Simulation summary

According to r2SCAN+rVV10, an α-In2Se3-type monolayer of In2S3 (at -4% biaxial strain, uniform polarization reversal at fixed lattice, starting with the fourfold metal below and sixfold above, s is the path length over all atoms) (remark: not checked against measurements) has an energy relative to the start at s = 0.29 Å of 2.0 meV per 5-atom cell, an energy relative to the start at s = 0.66 Å of 4.7 meV per 5-atom cell, an energy relative to the start at s = 0.89 Å of 2.4 meV per 5-atom cell, an energy relative to the start at s = 1.19 Å of -11.7 meV per 5-atom cell, an energy relative to the start at s = 1.49 Å of -41.5 meV per 5-atom cell and an energy relative to the start at s = 1.8 Å of -86.3 meV per 5-atom cell.
At the r2SCAN-D4//ωB97X-D3(BJ) level, the gas-phase silylation SiH3I + SiH4 → Si2H6 + HI (remark: not checked against measurements) shows a reaction enthalpy at 298 K of 73.4 kJ/mol.
At the r2SCAN level, an O atom (bonded to 2 In and 2 Zn; 3.31 Å from the defect) at interstitial H (charge +1; as a hydroxyl; nearest metals Zn at 2.3 Å, Zn at 2.4 Å, Zn at 2.8 Å, In at 2.9 Å and Zn at 2.9 Å) in amorphous phase of In-Ga-Zn-O with 4:2:3 cation stoichiometry (remark: such values missed their lab check; a learned potential made the glass) shows a quadrupole coupling C_Q of ¹⁷O of 2.31 MHz and a field-gradient asymmetry η of 0.44.
According to HSE06 on r2SCAN geometries, an O atom (bonded to 1 In and 2 Ga; 3.38 Å from the defect) at an O vacancy (charge 0; the missing O was bonded to 1 In, 1 Ga and 1 Zn; nearest metals In at 1.6 Å, Ga at 1.6 Å, Zn at 2.7 Å, Zn at 3.1 Å and Ga at 3.4 Å) in amorphous InGaZnO4 (remark: such values missed their lab check; a learned potential made the glass; the sign means little, as η is near 1) has a quadrupole coupling C_Q of ¹⁷O of 4.62 MHz.
At the a collision-limit estimate on ωB97M-V//PBE0-D3(BJ) level, the gas-phase reaction MoH5 → MoH4 + H (remark: not checked against measurements) shows a log10 of an upper bound on the high-pressure rate constant in s⁻¹ (200 °C) of -7.3, a log10 of an upper bound on the high-pressure rate constant in s⁻¹ (300 °C) of -3.3 and a log10 of an upper bound on the high-pressure rate constant in s⁻¹ (400 °C) of -0.5.
At the LDA level, wz-Zn0.67Mg0.33O alloyed with S at an anion fraction of 4.17% (relaxed lattice parameters and positions (zero stress), one Zn32Mg16O46S2 SQS, no configurational averaging) (remark: not checked against measurements) shows a static permittivity perpendicular to c (at fixed strain) of 7.73 and a static permittivity along c (at fixed strain) of 8.75.
According to r2SCAN+rVV10, an In cluster (n = 6) deposited on α-cristobalite SiO2(101) with 4.9 Q³ (single) silanols per nm² (lowest-energy isomer identified, without surface reaction) (remark: this method missed its lab check) has a binding energy per atom against isolated adatoms (positive if bound) of 1.06 eV, an energy to detach one atom as an isolated adatom of 1.66 eV, a binding energy per atom against free atoms (positive if bound) of 1.74 eV and an energy to split into adsorbed clusters of 3 and 3 atoms of 2.80 eV.
At the HSE06-D3(BJ)//r2SCAN+rVV10 level, the etch step (*N)2(*NH)SiBr + HF(g) → (*N)2SiBrF···*NH2 (HF adding across the Si-N back bond (to *NH)) on β-Si3N4(0001) with 6.0 × 10¹⁴ NH2/cm² and 6.0 × 10¹⁴ NH/cm² (1.50 nm² surface cell) (remark: not checked against measurements; other bonds change too; the product isn't quite the equation's) shows a reaction energy (from the separated reactants to the product) of -0.79 eV.
According to HISS, a vacant O site with NH introduced, located close to where amorphous SiO2 meets amorphous InGaZnO4 in model 2 (z = 1.2 Å into amorphous InGaZnO4, with z = 0 at interface 1) (remark: one site in one model; shallow levels aren't counted) has a stable charge with the Fermi level at the VBM of amorphous InGaZnO4 of 1 e and a stable charge with the Fermi level at the CBM of amorphous InGaZnO4 of 0.00 e.
According to r2SCAN-D4//rev-vdW-DF2, the sublimation 1/2 Zr2(acac)2(OiPr)6(s) → ZrC14H28O5(g) (molecular crystal, SG P-1, 1 f.u./primitive cell) (remark: the same calculation in rev-vdW-DF2 missed its lab check on differences between like compounds; the volume may be wrong, to judge by measurements) has a static sublimation energy (no vibrations) of 162.3 kJ/mol and a sublimation enthalpy at 298 K of 158.9 kJ/mol.
According to r2SCAN, an O atom (bonded to 3 In and 1 Ga; 3.86 Å from the defect) at an O vacancy (charge +2; the missing O was bonded to 4 In; nearest metals In at 2.4 Å, In at 2.6 Å, In at 2.6 Å, In at 2.7 Å and Ga at 3.8 Å) in amorphous phase of In-Ga-Zn-O with 3:2:1 cation stoichiometry (remark: not checked against measurements; a learned potential made the glass; without the cell's charged background, about 0.2 eV higher per unit of positive charge; with the core hole its sign may differ) has an initial-state O 1s binding-energy shift (relative to its element's mean in the defect-free film) of 0.30 eV and an initial-state O 1s binding-energy shift (relative to the same atom without the defect) of 0.21 eV.
According to HSE06 on r2SCAN geometries, an O atom (bonded to 1 In and 2 Ga; 1.61 Å from the defect) at interstitial H (charge +1; as a hydroxyl; nearest metals Ga at 2.3 Å, Ga at 2.5 Å, Ga at 2.6 Å, In at 2.7 Å and In at 3.5 Å) in amorphous phase of In-Ga-Zn-O with 2:2:1 cation stoichiometry (remark: such values missed their lab check; a learned potential made the glass; includes a lasting rearrangement of the glass; the sign means little, as η is near 1) has a quadrupole coupling C_Q of ¹⁷O of 3.26 MHz.
At the B3LYP-D4/C-PCM level, the fifth intermediate in the aqueous cleavage of the Si-N bond of Si(NH2)2F-NHSiH3 (a cluster model of silicon nitride) by H3PO4 (2 further explicit waters, etchant at 1 mol/L, associative path; at this point: adduct) shows a Si-N distance (bond to the leaving group) of 1.959 Å.
According to transition-state theory on ωB97M-V//r2SCAN+rVV10 with a CCSD(T) cluster correction, the etch step (*Si)2(*SiH)SiH + HF(g) + H2O(g) → (*Si)2SiHF + *SiH2 + H2O(g) (HF breaking the Si-Si dimer bond, with H2O as the proton's relay) on Si(100)-(2×1):H with one H on each dimer atom (1.18 nm² surface cell) (remark: r2SCAN+rVV10 missed its lab check on barriers) has a log10 of the rate constant of crossing the barrier in s⁻¹ (from the adsorbed state, 25 °C) of -13.7, a log10 of the rate constant of crossing the barrier in s⁻¹ (from the adsorbed state, 250 °C) of -3.2 and a log10 of the rate constant of crossing the barrier in s⁻¹ (from the adsorbed state, 600 °C) of 2.2.
According to r2SCAN+rVV10, the etch step *RuF3 + *F → RuF4(g) (the Ru is an adatom, and takes F from the terrace) on Ru(0001) with 4.0 F per nm² on its terrace (1.01 nm² cell) (remark: not checked against measurements; a structure isn't fully relaxed; the open-shell product is less sure) has a desorption energy of the gaseous product of 3.98 eV and a desorption energy of the gaseous product (from its lowest adsorbed form found) of 4.18 eV.
According to rev-vdW-DF2, cyclo[C(CH2)CHCHCHCH] adsorbed on Ni-terminated δ-Ni2Si(100) (axes b < a < c) (remark: this method missed its lab check) has an adsorption energy (negative if bound) of -2.74 eV and a formation energy (against CH4(g) and H2(g)) of 5.10 eV.
At the r2SCAN-D4//ωB97X-D3(BJ) level, the gas-phase ion-pair formation e⁻ + Al(NMe2) → Al⁺ + NMe2⁻ + e⁻ (remark: not checked against measurements) shows a thermochemical threshold energy at 0 K of 9.29 eV.
At the optB88-vdW//rev-vdW-DF2 level, Sc(C2H4)Cp2 adsorbed on Al/Sc-terminated Al3Sc(111) (remark: the same calculation in rev-vdW-DF2 missed its lab check) shows a formation energy (against Sc(s), CH4(g) and H2(g)) of 9.56 eV.
At the HSE06 on r2SCAN+rVV10 geometries level, HfO2 with the monoclinic P21/c structure, Ba acceptors on 3.12% of the cation sublattice, O-site vacancies (1.56%) providing charge compensation (+2% biaxial strain relative to the polar phase's (111) plane, lowest-energy orientation for this phase, one Hf31BaO63 SQS cell) (remark: not checked against measurements) shows a highest filled level relative to the polar Pca21 film's (aligned at the anions) of -0.02 eV and a lowest empty level relative to the polar Pca21 film's (aligned at the anions) of -0.04 eV.
According to transition-state theory with Eckart tunneling on PW6B95-D3(BJ)//ωB97X-D3(BJ), the gas-phase ligand-exchange reaction NbCl5 + Si2H6 → NbHCl4 + SiH3SiH2Cl (remark: not checked against measurements) has a log10 of the rate constant in cm³ molecule⁻¹ s⁻¹ (100 °C, high-pressure limit) of -23.2, a log10 of the rate constant in cm³ molecule⁻¹ s⁻¹ (200 °C, high-pressure limit) of -21.3, a log10 of the rate constant in cm³ molecule⁻¹ s⁻¹ (300 °C, high-pressure limit) of -20.1 and a log10 of the rate constant in cm³ molecule⁻¹ s⁻¹ (400 °C, high-pressure limit) of -19.2.
According to PBEsol on r2SCAN+rVV10 geometries, an unsupported 16-cation-layer ZrO2 (011) slab cleaved from the monoclinic P21/c phase (bare surfaces) (remark: not checked against measurements) has a surface energy (mean of both faces) of 1.49 J/m², an energy relative to the bulk monoclinic (P21/c) phase of 220.4 meV per cation and a magnitude of the difference between its faces' vacuum levels of 0.00 eV.
At the PBE0-D3(BJ)//ωB97X-D3(BJ) level, gaseous Zr(NEt2) (name: (diethylamido)zirconium) (remark: a ground state's spin is unsure) shows an electronic energy of the quartet relative to the doublet of -0.06 eV.
At the ωB97M-V//ωB97X-D3(BJ) level, GaClI2⁺ → GaI2⁺ + Cl (gas phase) (remark: not checked against measurements) shows a dissociation energy at 0 K of 1.77 eV.
According to HSE06-D3//r2SCAN+rVV10, adsorbed CO2 on a bare β-Ga2O3 (010) surface (molecular adsorption, coverage 0.73 nm⁻²) (remark: the surface is metastable, as it has a lower form) has an adsorption energy (negative if bound) of -1.67 eV.